DFT results

| Crystal | Symmetry | Case | Functional | Remark | Result |
|---|---|---|---|---|---|
| rhombohedral RbK2Ag3Sb2 (rubidium potassium silver antimonide) | R-3m | Zn substituting for Ag, 1/12 substitution | HSE | - | calculated widest gap near the Fermi level 1.597 eV; calculated gap between filled and empty levels 0.000 eV |
| tetragonal Cs2AgCl7 (cesium silver chloride) | I4/mmm | (010) surface, d_slab = 11.3 Å | HISS | - | calculated smallest direct gap 2.193 eV |
| rhombohedral intermetallic Mn2Fe4Ni | R-3m | - | MEAM (force field) | - | volume 11.8 Å³/atom |
| tetragonal Y2NbIr4Si3 (yttrium niobium iridium silicide) | P-4m2 | As substituting for Si (5-fold site), 1/12 substitution | r²SCAN | - | density of states within about 0.4 eV of the Fermi level 0.554 states/eV per atom |
| Ba4Au3Al | Pmm2 | neutral Al-on-Au antisite (site 1 of 3), 32-atom cell | HSEsol | - | density of states within about 0.4 eV of the Fermi level 0.663 states/eV per atom |
| Cd3HgSeS3 | Amm2 | - | MS2 | - | calculated band gap 0.60 eV |
| CrPd9Cu2 | P4/mmm | - | GGA-PBEsol | not the ground state | density of states within about 0.4 eV of the Fermi level 1.128 states/eV per atom; spin polarisation near the Fermi level 20.68 %; largest spin moment on one atom 2.702 μB |
| tetragonal Zr3GeO8 | I-42m | Mo substituting for Ge, 1/4 substitution | r²SCAN | doubtful: differences from other cells or methods may come from unequal k-meshes, smearings or other settings | largest spin moment on one atom 1.156 μB |
| tetragonal intermetallic Y2IrPd3Ga4 | P-4m2 | neutral missing Pd atom (4-fold site), 30-atom supercell, elemental reference states | HSE | doubtful: it includes the strain energy of another functional's geometry | formation energy 1.62 eV |
| cubic intermetallic NbV2 | Fd-3m | neutral Nb-on-vanadium antisite defect, 24-atom host supercell | HSE | - | density of states within about 0.4 eV of the Fermi level 0.902 states/eV per atom |
| K2NiO2 (potassium nickel oxide) | - | slab cut parallel to the (110) plane, thickness of about 11 Å, with substitution of the outermost Ni by Co | GGA-PBEsol | - | electron affinity 3.54 eV |
| monoclinic ordered Si0.5Ge2.5N4 | Pm | neutral Si-on-Ge antisite defect (site 2 of 5), 28-atom host supercell | r²SCAN | - | mean outward shift of the defect site's first shell of neighbours -0.082 Å; largest shift of a host atom 0.090 Å |
| trigonal TaSn2SSe5 | P3m1 | neutral S-on-Se antisite defect (site 2 of 5), 36-atom host supercell | r²SCAN+rVV10 | - | density of states within about 0.4 eV of the Fermi level 0.234 states/eV per atom |
| monoclinic SnZrBr6 (tin zirconium bromide) | C2/m | In substituting for Sn, 1/4 substitution | r²SCAN+D3(BJ) | - | calculated widest gap near the Fermi level 0.918 eV; calculated gap between filled and empty levels 0.246 eV |
| tetragonal Ca2Ir4ZnP3 (calcium iridium zinc phosphide) | P-4m2 | neutral missing Ir atom (site 2 of 3), 30-atom supercell, elemental reference states | PET-OMat-S (machine-learned potential) | - | formation energy 1.29 eV |
| FeNb2S6 (iron niobium sulfide) | - | neutral missing S atom (site 1 of 3) in a sheet, 27-atom host supercell | HSEsol | - | net spin moment of the cell 8 μB; largest spin moment on one atom 3.251 μB |